{"formula": "Pt₂LiZn", "sg": "No. 123", "xc": "PBE", "density of states within about 0.2 eV of the Fermi energy [states/eV per atom]": 0.246, "average vF [10⁵ m/s]": 8.042, "arithmetic mean of the Voigt and Reuss shear moduli [GPa]": 54.38, "Young's modulus E in the Hill approximation [GPa]": 144.1, "elastic stiffness constant C11 [GPa]": 166.7, "elastic stiffness constant C12 [GPa]": 118.3}
{"formula": "Sn₂Ge₃S₂Te₃", "sg": "No. 8", "case": "-1.6% uniaxial strain along [010]", "xc": "PBEsol", "V/N [Å³/atom]": 25.0}
{"formula": "W₃Ni₂", "sg": "No. 139", "xc": "PBE", "enthalpy of formation [eV per atom]": 0.01}
{"formula": "RhCu₂Al₃", "sg": "No. 42", "xc": "PBE", "remark": "doubtful: it includes the strain energy of another functional's geometry", "enthalpy of formation [eV per atom]": -0.28}
{"formula": "Pb₂GeSiO₈", "sg": "No. 6", "xc": "PBEsol", "remark": "doubtful: the gap is so narrow that the bands may be inverted", "electron effective mass [mₑ]": 0.50}
{"formula": "Sn₅S₂SeTe₂", "sg": "No. 107", "case": "at 6 GPa", "xc": "PBE", "lattice parameter a [Å]": 4.195, "cell parameter along the c axis [Å]": 29.70, "crystal density [g/cc]": 6.301, "average nearest-neighbour interatomic distance [Å]": 2.835, "d_min(Te–first shell) [Å]": 2.965, "longest Te bond length in the first coordination shell [Å]": 3.120}
{"formula": "Zn₂GeSiN₄", "sg": "No. 4", "case": "-1.5% biaxial strain in the (001) plane", "xc": "PBEsol", "V/N [Å³/atom]": 10.6}
{"formula": "BaZrS2", "sg": "R-3m", "case": "+0.75% uniaxial strain along [1-100]", "xc": "SevenNet-l3i5 (machine-learned potential)", "E_strained − E_unstrained [meV/atom]": 0.193, "stress along the uniaxial loading direction (positive for tension) [GPa]": 0.353}
{"formula": "AlSbP2Cl2", "sg": "P2/m", "xc": "PBE", "density of states within about 0.2 eV of the Fermi energy [states/eV per atom]": 0.252}
{"formula": "MnFe₂Ni₂", "sg": "No. 107", "case": "+2% uniaxial strain along [001]", "xc": "MEAM (force field)", "V/N [Å³/atom]": 11.7}
{"formula": "VNb2TaO8", "sg": "Cmm2", "xc": "PET-OMat-S (machine-learned potential)", "bulk modulus K [GPa]": 180}
{"formula": "Pd₂NiCd", "sg": "No. 25", "case": "spins ferromagnetic", "xc": "PBE", "largest single-site spin moment (m_max) [μB]": 0.341}